Calculated properties

## amorphous InGaZnO4, In atom (neighbours O at 2.12, 2.19, 2.19, 2.21 and 2.28 Å; H at 1.79 Å; nearest metal Ga at 2.96 Å; 1.79 Å from the defect) at interstitial H (charge -1; as H on metal; nearest metals In at 1.8 Å, In at 1.8 Å, Ga at 2.7 Å, Ga at 3.1 Å and In at 3.2 Å)
HSE06 on r2SCAN geometries results
remark: such values missed their lab check, which had only other elements; a learned potential made the glass; usually not the lowest form at this charge
quadrupole coupling C_Q of ¹¹⁵In: -206 MHz
field-gradient asymmetry η: 0.66

## In-Ga-Zn oxide (amorphous, 2:1:2 metal atomic ratio), O atom (bonded to 1 In and 3 Zn; 3.33 Å from the defect) at an O vacancy holding two H (charge +2; as one H on metal and a hydroxyl; the missing O was bonded to 2 In and 2 Zn; nearest metals In at 2.2 Å, In at 2.6 Å, Zn at 2.7 Å, Zn at 3.0 Å and In at 3.8 Å)
r2SCAN meta-GGA results
remark: such values missed their lab check; a learned potential made the glass; the structure isn't a minimum in HSE06
quadrupole coupling C_Q of ¹⁷O: -3.06 MHz
field-gradient asymmetry η: 0.80

## polar orthorhombic (Pca2_1) ZrO₂, Gd on 12.5% of cation sites, Ti on 6.25% of cation sites, compensating O vacancies on 3.12% of O sites, stress-free, one quasi-random Zr26Gd4Ti2O62 cell
r2SCAN+rVV10 results
remark: the polar phase is strongly distorted
effective coordination number of O: 3.3
mean bond length of O: 2.139 Å

## Co(tmeda)(CH3)Cl adsorbed on Co(0001), tmeda: tetramethylethylenediamine
rev-vdW-DF2 results
remark: some starts fell apart, so it may be short-lived
net Bader charge on the adsorbate: 0.02 e
work function change on adsorption (one adsorbate per 1.33 nm²): -1.83 eV
highest harmonic wavenumber of the adsorbate: 3058 cm-1

## aqueous half-reaction [Fe(NH3)(H2O)5]³⁺ + e⁻ ⇌ [Fe(NH3)(H2O)5]²⁺
ωB97M-V/SMD//B3LYP-D4 with 12 explicit outer waters results
remark: the method's mean absolute error on like measurements is 0.19 V
standard reduction potential vs SHE: 1.04 V

## bare anatase TiO2(101), etch step HF(g) → F (on 1 Ti) + H (on 1 O) (HF splitting its H-F bond, starting over Ti and O), 1.16 nm² cell
r2SCAN+rVV10 results
F-H distance at the transition state (a bond that the reaction breaks): 1.16 Å
lower bound on the transition state's imaginary frequency: 773 cm-1

## a-Al₂O₃-coated a-InGaZn₄O₇, O atom (bonded to 1 Ga at 1.87 Å and 3 Zn at 1.94 to 2.12 Å; 2.2 Å into the amorphous InGaZn4O7 from the interface) in a stack
HSE06 hybrid DFT results
remark: one small model of the interface
intrinsic-atomic-orbital (IAO) charge of O (ground state): -1.17 e

## free pair of neutral strontium and tin atoms, lowest electronic state found, head-on collision, by centre-of-mass energy
scalar-relativistic CCSD(T) results
remark: not checked against measurements
distance of closest approach (at 1000 eV): 0.693 Å
distance of closest approach (at 3000 eV): 0.4866 Å

## Mo(110) (clean surface), reaction aniline → NHPh* + H* (by N-H scission), 1.12 nm² cell
r2SCAN+rVV10 results
remark: not checked against measurements
reaction energy (from the separated reactants to the adsorbed products, with the surface annealed): -3.72 eV

## clean Si(001)-2×1, with its top layer of P, neutral Sn atom on Si's site, 2.36 nm² cell
r2SCAN+rVV10 results
remark: its k-points omit Γ, so the gap may be too wide
highest occupied level of the slab (with Sn in the second atomic layer, relative to vacuum): -5.83 eV
lowest unoccupied level of the slab (with Sn in the second atomic layer, relative to vacuum): -4.63 eV
highest occupied level of the slab (with Sn in the third atomic layer (between the dimer rows), relative to vacuum): -5.82 eV
lowest unoccupied level of the slab (with Sn in the third atomic layer (between the dimer rows), relative to vacuum): -4.65 eV

## an isolated pair of neutral Sn and Os atoms, lowest electronic state found, head-on collision, by centre-of-mass energy
scalar-relativistic ωB97M-V results
remark: not checked against measurements; lacks spin-orbit coupling, which matters here
distance of closest approach (at 1 eV): 1.972 Å
distance of closest approach (at 3 eV): 1.899 Å
distance of closest approach (at 10 eV): 1.743 Å
distance of closest approach (at 30 eV): 1.527 Å
distance of closest approach (at 100 eV): 1.247 Å

## the gas-phase dissociative ionization e⁻ + SrI → Sr⁺ + I + 2 e⁻
ωB97M-V//ωB97X-D3(BJ) results
remark: not checked against measurements; the neutral has a lower form
thermochemical threshold energy at 0 K: 8.46 eV

## 5-layer stack of WSe2 in AbA BaB AcA CaC AcA stacking, sites lettered from the bottom, anions in capitals
r2SCAN+rVV10 results
lattice constant (fixed at the lone layer's): 3.303 Å

## amorphous Ga-Zn-O with Ga:Zn = 5:1, Ga atom (neighbours O at 1.79, 1.83, 1.91 and 1.91 Å; nearest metal Ga at 2.99 Å; 2.95 Å from the defect) at interstitial H (charge 0; as H on metal; nearest metals Zn at 1.9 Å, Ga at 2.2 Å, Ga at 2.8 Å, Ga at 2.9 Å and Ga at 3.0 Å)
LAK on r2SCAN geometries results
remark: a learned potential made the glass; the isotropic part lacks core polarization; this form is never the stable one in HSE06
isotropic ⁶⁹Ga hyperfine coupling: -18.6 MHz
principal ⁶⁹Ga hyperfine value (smallest in size): -17.8 MHz
principal ⁶⁹Ga hyperfine value (middle in size): -18.7 MHz
principal ⁶⁹Ga hyperfine value (largest in size): -19.2 MHz

## cyclo[CH(SiH)CHCHCHCH]* on Si-terminated NiSi₂(111)
rev-vdW-DF2 results
shortest bond from adsorbate Si to surface Ni: 2.36 Å
shortest bond from adsorbate Si to surface Si: 2.40 Å
shortest bond from adsorbate C to surface Si: 1.96 Å
Si-H bond length within the adsorbate: 1.50 Å
Si-C bond length within the adsorbate: 1.93 Å
longest C-C bond length within the adsorbate: 1.59 Å

## aqueous [InCl(H2O)5]²⁺, octahedral, singlet
ωB97M-V/SMD//B3LYP-D4 with no outer waters results
Wiberg bond order from In to Cl: 0.75
lowest Wiberg bond order from In to water: 0.29
highest Wiberg bond order from In to water: 0.30

## sinoite (disilicon dinitride oxide), (V_O + V_O) complex, charge 0
r2SCAN meta-GGA results
remark: the vacancy's electrons may be shared out unevenly
Bader charge of Si (one atom 3.5 Å from the defect's centre): 3.12 e
Bader charge of N (mean over 2 atoms 3.5 Å from the defect's centre): -2.30 e
Bader charge of Si (one atom 3.7 Å from the defect's centre): 3.12 e
Bader charge of N (mean over 2 atoms 3.7 Å from the defect's centre): -2.30 e
Bader charge of Si (mean over 2 atoms 3.8 Å from the defect's centre): 3.12 e

## gas-phase ion-pair formation e⁻ + GaMe2(SiH3) → GaMe2⁺ + SiH3⁻ + e⁻
B2GP-PLYP-D3(BJ)//ωB97X-D3(BJ) results
remark: not checked against measurements
thermochemical threshold energy at 0 K: 7.57 eV

## electron-impact ion-pair formation of Li⁺ and I⁻ from gas-phase LiI
CCSD(T)//ωB97X-D3(BJ) results
remark: not checked against measurements
thermochemical threshold energy at 0 K: 5.93 eV

## gas-phase reaction GeCl3(NiPr2) → GeHCl3 + iPrN=CMe2
PBE0-D3(BJ) results
remark: not checked against measurements
activation enthalpy at 298 K (one step): 250.2 kJ/mol
activation entropy at 298 K and 1 bar (one step): -8 J/(mol K)

## amorphous Al₂O₃ with 7.2 OH/nm², reaction acetone → acetone* (bound by its C and its O), 1.11 nm² cell, gas at 10 Pa
transition-state theory on optB88-vdW//r2SCAN+rVV10 results
remark: r2SCAN+rVV10 missed its lab check on sticking probabilities; a lower path may exist; one patch of a glass that a learned potential made; the slab has a lower form
log10 of the reverse rate constant in s⁻¹ (250 °C): 6.8

## hydroxylated m-ZrO₂(1̄11) slab carrying 4.5 bridging OH per nm², reaction O-H* + SiMe2(NMe2)2 → O-SiMe2(NMe2)* + HNMe2 (SiMe2(NMe2)2 = bis(dimethylamino)dimethylsilane), 1.33 nm² cell, gas at 10 Pa
transition-state theory on ωB97M-V//r2SCAN+rVV10 results
remark: not checked against measurements
Arrhenius activation energy of desorption of the gaseous product (250 °C): 0.38 eV
log10 of the rate constant of desorption of the gaseous product in s⁻¹ (250 °C): 12.6

## wurtzite Ga0.75Sc0.25N with In on 12.5% of the cation sites, stress-free, one quasi-random Ga30Sc12In6N48 cell
HSE06 hybrid DFT results
remark: this method missed its lab check
calculated band gap (counting any defect levels): 3.19 eV

## CH₂NH bound to the Si-terminated (210) face of HfSi (unit cell with b < c < a)
detailed balance with unit sticking on r2SCAN+rVV10//rev-vdW-DF2 results
remark: the same calculation in rev-vdW-DF2 missed its lab check on binding energies
log10 of the desorption rate constant in s⁻¹ (200 °C): -2.9
log10 of the desorption rate constant in s⁻¹ (300 °C): 0.7
log10 of the desorption rate constant in s⁻¹ (400 °C): 3.2

## bare W(110) slab, Cl atom (bonded to 3 W of the surface; one of 2 alike) of reacted SiH2Cl2 (split into SiH2 (on W) and 2 × Cl (on W)), coverage 0.88 per nm²
RPBE ΔSCF on r2SCAN+rVV10 geometries results
remark: its lab check passed, but had no case like this; other products may be lower
core-level Cl 2p3/2 binding energy (from the Fermi level, calibrated to one measured line): 199.70 eV

## the C54 TiSi2(001) / 4 atomic planes of bcc W(110) / C54 TiSi2(001) junction, listed from the bottom up, matched at 4:11:4 surface cells, strained by up to 2.2%, each crystal's close-packed rows turned from the last one's by 13° then 13°, with a the shortest axis and c the longest
RPBE results
remark: the same calculation in r2SCAN missed its lab check; an idealized interface
work of adhesion (between the W and the upper TiSi2): 3.70 J/m²

## amorphous Si₃N₄ (NH₂: 4.3 nm⁻², NH: 4.3 nm⁻²), Hf atom (bonded to 4 N, and to N of the surface) of intact adsorbed Hf(NMe2)4, coverage 0.86 per nm²
r2SCAN on r2SCAN+rVV10 geometries results
remark: one small patch, and a learned potential made the glass; the surface is metastable, as it has a lower form; a bond of the surface opens
Bader charge of Hf (ground state): 2.36 e
Bader charge of Hf (with the core hole, counting its charge): 2.36 e
adsorbate's gain of Bader electrons with the core hole (which overstates the charge transfer): 0.19

## the aqueous conversion of [Ce(OH)3(H2O)3] (distorted octahedral, doublet) to [Ce(OH)3(H2O)] (tetrahedral, doublet), balanced by liquid water
LC-ωPBE-D3(BJ)/SMD//B3LYP-D4 with no outer waters results
remark: not checked against measurements
standard Gibbs energy change at 25 °C: -5.0 kJ/mol

## a shorted capacitor of wurtzite AlN (0001) between RuAl(110) electrodes, 8 cation planes thick, CsCl-type RuAl strained to fit the film, abrupt single-domain model
r2SCAN+rVV10 results
remark: the same calculation in HSE06 missed its lab check; the electrode is strained by up to 6.2%; an electrode reconstructed
electron barrier (interface that the polarization points away from): 2.66 eV
electron barrier (interface that the polarization points toward): 3.00 eV
hole barrier (interface that the polarization points away from): 2.28 eV
hole barrier (interface that the polarization points toward): 1.93 eV

## brookite TiO2 with 1 Pb for Ti and 1 O vacancy in 8 formula units, lowest arrangement found, stress-free, space group P1
r2SCAN+rVV10 results
remark: not checked against measurements; the brookite cell is partly reconstructed; the brookite cell's phonons weren't tested
shortest lattice constant: 5.145 Å
middle lattice constant: 5.523 Å
longest lattice constant: 9.484 Å
volume per formula unit: 33.52 Å³
largest displacement from an ideal site: 0.76 Å

## the bcc W(110) / 3 atomic planes of N-terminated rock-salt TiN(111) / fcc Cu(111) junction, listed from the bottom up, matched at 10:9:12 surface cells, strained by up to 2.2%, each crystal's close-packed rows turned from the last one's by 0° then 29°
PBEsol + Landauer transport results
remark: the same calculation in r2SCAN missed its lab check on sharp joins of pure metals; an idealized interface
specific resistance: 6.25 fΩ m²
mean electron reflection probability (incident from the lower W): 84.9 %
mean electron reflection probability (incident from the upper Cu): 87.6 %
Landauer conductance per area: 0.1379 ×10¹⁵ S/m²

## gas-phase dissociative electron attachment e⁻ + GaMeI → GaMe + I⁻
B2GP-PLYP-D3(BJ)//ωB97X-D3(BJ) results
remark: not checked against measurements
thermochemical threshold energy at 0 K: -1.14 eV